DFT results

compound & symmetry & theory & result \\
\hline
orthorhombic BaCaAgAu & No. 38 & r²SCAN & unscreened Drude plasma energy 3.83 eV; lowest unscreened intraband plasma energy over electric-field directions 2.95 eV; lowest plasmon energy 7.77 eV; localized surface plasmon resonance quality factor −ε1/ε2 at 633 nm 0.59; solar absorptivity of the opaque material 42 %; luminous transmittance T_lum for a 10 nm thin film 44 % \\
monoclinic La3Mg7Rh4 & No. 12 & r²SCAN & unscreened Drude plasma energy 3.09 eV; lowest unscreened intraband plasma energy over electric-field directions 2.57 eV; lowest plasmon energy 11.86 eV; localized surface plasmon resonance quality factor −ε1/ε2 at 633 nm 0.25; solar absorptivity of the opaque material 37 %; luminous transmittance T_lum for a 10 nm thin film 25 % \\
hexagonal SrRh6B4 & No. 191 & r²SCAN & unscreened Drude plasma energy 4.55 eV; lowest unscreened intraband plasma energy over electric-field directions 3.62 eV; lowest plasmon energy 6.25 eV; localized surface plasmon resonance quality factor −ε1/ε2 at 633 nm 0.16; solar absorptivity of the opaque material 46 %; luminous transmittance T_lum for a 10 nm thin film 33 % \\
orthorhombic SrCaPdPt & No. 38 & r²SCAN & unscreened Drude plasma energy 1.63 eV; lowest unscreened intraband plasma energy over electric-field directions 1.16 eV; lowest plasmon energy 6.57 eV; solar absorptivity of the opaque material 50 %; luminous transmittance T_lum for a 10 nm thin film 33 %; bandwidth of hyperbolic dispersion 0.00 eV \\
Rb4CePa3O12 & Im-3m & r²SCAN & unscreened Drude plasma energy 2.00 eV; lowest plasmon energy 0.94 eV; optical transparency window width ΔE above the plasmon 0.60 eV; solar absorptivity of the opaque material 83 %; luminous transmittance T_lum for a 10 nm thin film 96 %; mean imaginary part of the interband dielectric function from 800 to 2500 nm 0.23 \\
monoclinic Ca5Sn4 & No. 12 & r²SCAN & unscreened Drude plasma energy 1.67 eV; lowest unscreened intraband plasma energy over electric-field directions 0.97 eV; lowest plasmon energy 12.22 eV; solar absorptivity of the opaque material 55 %; luminous transmittance T_lum for a 10 nm thin film 24 %; bandwidth of hyperbolic dispersion 0.00 eV \\
La2MgCu & P4/mmm & r²SCAN & unscreened Drude plasma energy 3.97 eV; lowest unscreened intraband plasma energy over electric-field directions 3.86 eV; lowest plasmon energy 10.84 eV; localized surface plasmon resonance quality factor −ε1/ε2 at 633 nm 0.37; solar absorptivity of the opaque material 39 %; luminous transmittance T_lum for a 10 nm thin film 28 % \\
orthorhombic TaNbAu4 & No. 65 & r²SCAN & unscreened Drude plasma energy 6.81 eV; lowest unscreened intraband plasma energy over electric-field directions 5.62 eV; lowest plasmon energy 12.84 eV; localized surface plasmon resonance quality factor −ε1/ε2 at 633 nm 0.80; solar absorptivity of the opaque material 32 %; luminous transmittance T_lum for a 10 nm thin film 37 % \\
K2Ag2Au & Immm & r²SCAN & unscreened Drude plasma energy 4.11 eV; lowest unscreened intraband plasma energy over electric-field directions 2.86 eV; lowest plasmon energy 6.37 eV; localized surface plasmon resonance quality factor −ε1/ε2 at 633 nm 0.86; solar absorptivity of the opaque material 48 %; luminous transmittance T_lum for a 10 nm thin film 55 % \\
Mg2Au3Bi & P4/mmm & r²SCAN & unscreened Drude plasma energy 6.95 eV; lowest unscreened intraband plasma energy over electric-field directions 6.36 eV; lowest plasmon energy 10.44 eV; localized surface plasmon resonance quality factor −ε1/ε2 at 633 nm 0.91; solar absorptivity of the opaque material 26 %; luminous transmittance T_lum for a 10 nm thin film 19 % \\
Y3GaO & Pm-3m & r²SCAN & unscreened Drude plasma energy 4.01 eV; lowest plasmon energy 9.18 eV; localized surface plasmon resonance quality factor −ε1/ε2 at 633 nm 0.47; solar absorptivity of the opaque material 45 %; luminous transmittance T_lum for a 10 nm thin film 24 %; mean imaginary part of the interband dielectric function from 800 to 2500 nm 12 \\
tetragonal ScRh2IrB & No. 123 & r²SCAN & unscreened Drude plasma energy 3.73 eV; lowest unscreened intraband plasma energy over electric-field directions 3.64 eV; lowest plasmon energy 14.41 eV; solar absorptivity of the opaque material 48 %; luminous transmittance T_lum for a 10 nm thin film 16 %; bandwidth of hyperbolic dispersion 0.00 eV \\
tetragonal CaScBi & No. 139 & r²SCAN+rVV10 & unscreened Drude plasma energy 2.27 eV; lowest unscreened intraband plasma energy over electric-field directions 1.06 eV; lowest plasmon energy 12.71 eV; solar absorptivity of the opaque material 64 %; luminous transmittance T_lum for a 10 nm thin film 43 %; bandwidth of hyperbolic dispersion 0.08 eV \\
Sc3PdGa3 & C2/m & r²SCAN & unscreened Drude plasma energy 2.82 eV; lowest unscreened intraband plasma energy over electric-field directions 1.82 eV; lowest plasmon energy 14.03 eV; localized surface plasmon resonance quality factor −ε1/ε2 at 633 nm 0.19; solar absorptivity of the opaque material 44 %; luminous transmittance T_lum for a 10 nm thin film 34 % \\
tetragonal Sc5Pd4Ag & No. 123 & r²SCAN & unscreened Drude plasma energy 5.84 eV; lowest unscreened intraband plasma energy over electric-field directions 5.15 eV; lowest plasmon energy 10.86 eV; localized surface plasmon resonance quality factor −ε1/ε2 at 633 nm 0.84; solar absorptivity of the opaque material 38 %; luminous transmittance T_lum for a 10 nm thin film 59 % \\
La3Al3Si2 & Cmcm & r²SCAN & unscreened Drude plasma energy 2.51 eV; lowest unscreened intraband plasma energy over electric-field directions 2.41 eV; lowest plasmon energy 13.26 eV; solar absorptivity of the opaque material 48 %; luminous transmittance T_lum for a 10 nm thin film 28 %; bandwidth of hyperbolic dispersion 0.00 eV \\
rhombohedral SrCoNi2 & No. 166 & r²SCAN & unscreened Drude plasma energy 3.97 eV; lowest unscreened intraband plasma energy over electric-field directions 2.42 eV; lowest plasmon energy 7.33 eV; localized surface plasmon resonance quality factor −ε1/ε2 at 633 nm 0.17; solar absorptivity of the opaque material 44 %; luminous transmittance T_lum for a 10 nm thin film 35 % \\
Pd2PtZn4 & Cmmm & r²SCAN & unscreened Drude plasma energy 5.31 eV; lowest unscreened intraband plasma energy over electric-field directions 4.18 eV; lowest plasmon energy 12.04 eV; localized surface plasmon resonance quality factor −ε1/ε2 at 633 nm 0.93; solar absorptivity of the opaque material 31 %; luminous transmittance T_lum for a 10 nm thin film 35 % \\
orthorhombic PdCu6Zn2 & No. 71 & r²SCAN & unscreened Drude plasma energy 7.33 eV; lowest unscreened intraband plasma energy over electric-field directions 6.97 eV; lowest plasmon energy 10.33 eV; localized surface plasmon resonance quality factor −ε1/ε2 at 633 nm 1.3; solar absorptivity of the opaque material 22 %; luminous transmittance T_lum for a 10 nm thin film 33 % \\
monoclinic Mg4Zn2In5 & No. 10 & r²SCAN & unscreened Drude plasma energy 7.49 eV; lowest unscreened intraband plasma energy over electric-field directions 6.77 eV; lowest plasmon energy 11.58 eV; localized surface plasmon resonance quality factor −ε1/ε2 at 633 nm 2.2; solar absorptivity of the opaque material 13 %; luminous transmittance T_lum for a 10 nm thin film 18 % \\
tetragonal Mg5Pt4In & No. 123 & r²SCAN & unscreened Drude plasma energy 6.41 eV; lowest unscreened intraband plasma energy over electric-field directions 6.17 eV; lowest plasmon energy 14.51 eV; localized surface plasmon resonance quality factor −ε1/ε2 at 633 nm 0.91; solar absorptivity of the opaque material 26 %; luminous transmittance T_lum for a 10 nm thin film 25 % \\
orthorhombic LuRuB4 & No. 55 & r²SCAN & unscreened Drude plasma energy 2.89 eV; lowest unscreened intraband plasma energy over electric-field directions 2.69 eV; lowest plasmon energy 22.19 eV; solar absorptivity of the opaque material 54 %; luminous transmittance T_lum for a 10 nm thin film 29 %; bandwidth of hyperbolic dispersion 0.00 eV \\
orthorhombic SrNi2Ir & No. 59 & r²SCAN & unscreened Drude plasma energy 2.52 eV; lowest unscreened intraband plasma energy over electric-field directions 0.63 eV; lowest plasmon energy 8.22 eV; localized surface plasmon resonance quality factor −ε1/ε2 at 633 nm 0.23; solar absorptivity of the opaque material 45 %; luminous transmittance T_lum for a 10 nm thin film 29 % \\
BaSrAgIn & Amm2 & r²SCAN & unscreened Drude plasma energy 3.22 eV; lowest unscreened intraband plasma energy over electric-field directions 2.26 eV; lowest plasmon energy 8.42 eV; localized surface plasmon resonance quality factor −ε1/ε2 at 633 nm 0.42; solar absorptivity of the opaque material 43 %; luminous transmittance T_lum for a 10 nm thin film 47 % \\
monoclinic Mg2AgZn6 & No. 12 & r²SCAN & unscreened Drude plasma energy 6.34 eV; lowest unscreened intraband plasma energy over electric-field directions 5.74 eV; lowest plasmon energy 11.40 eV; localized surface plasmon resonance quality factor −ε1/ε2 at 633 nm 0.50; solar absorptivity of the opaque material 24 %; luminous transmittance T_lum for a 10 nm thin film 12 % \\
V3MnRu2 & P4/mmm & r²SCAN & unscreened Drude plasma energy 5.03 eV; lowest unscreened intraband plasma energy over electric-field directions 4.17 eV; lowest plasmon energy 10.92 eV; solar absorptivity of the opaque material 38 %; luminous transmittance T_lum for a 10 nm thin film 14 %; bandwidth of hyperbolic dispersion 0.00 eV \\
tetragonal Sr2Ta5O9 & No. 123 & r²SCAN & unscreened Drude plasma energy 3.18 eV; lowest unscreened intraband plasma energy over electric-field directions 1.10 eV; lowest plasmon energy 0.98 eV; threshold photon energy ħω_ib for interband absorption 0.91 eV; optical transparency window width ΔE above the plasmon 0.00 eV; solar absorptivity of the opaque material 63 % \\
cubic MnCoRuSn & No. 216 & r²SCAN & unscreened Drude plasma energy 3.75 eV; lowest plasmon energy 19.76 eV; solar absorptivity of the opaque material 48 %; luminous transmittance T_lum for a 10 nm thin film 21 %; mean imaginary part of the interband dielectric function from 800 to 2500 nm 18 \\
tetragonal Y2HfIr4Si3 & No. 115 & r²SCAN & unscreened Drude plasma energy 3.19 eV; lowest unscreened intraband plasma energy over electric-field directions 2.59 eV; lowest plasmon energy 18.76 eV; solar absorptivity of the opaque material 52 %; luminous transmittance T_lum for a 10 nm thin film 30 %; bandwidth of hyperbolic dispersion 0.00 eV \\
orthorhombic Ti3Rh5 & No. 55 & r²SCAN & unscreened Drude plasma energy 3.11 eV; lowest unscreened intraband plasma energy over electric-field directions 2.90 eV; lowest plasmon energy 10.92 eV; solar absorptivity of the opaque material 41 %; luminous transmittance T_lum for a 10 nm thin film 14 %; bandwidth of hyperbolic dispersion 0.00 eV \\
orthorhombic LaPdCd2 & No. 63 & r²SCAN & unscreened Drude plasma energy 3.49 eV; lowest unscreened intraband plasma energy over electric-field directions 2.44 eV; lowest plasmon energy 10.39 eV; solar absorptivity of the opaque material 43 %; luminous transmittance T_lum for a 10 nm thin film 21 %; bandwidth of hyperbolic dispersion 0.00 eV \\
cubic NiAuBi & No. 216 & r²SCAN & unscreened Drude plasma energy 6.27 eV; lowest plasmon energy 12.98 eV; localized surface plasmon resonance quality factor −ε1/ε2 at 633 nm 0.18; solar absorptivity of the opaque material 34 %; luminous transmittance T_lum for a 10 nm thin film 19 %; mean imaginary part of the interband dielectric function from 800 to 2500 nm 31 \\